DFT results

* O-site vacancy in an amorphous InGaZnO<sub>4</sub> model cooled at 3 K/ps, mean over samples: hybrid DFT (HSE06) (remark: a learned potential made the glass; not checked against measurements) long-range migration barrier from the deepest site (charge +2) 1.62 eV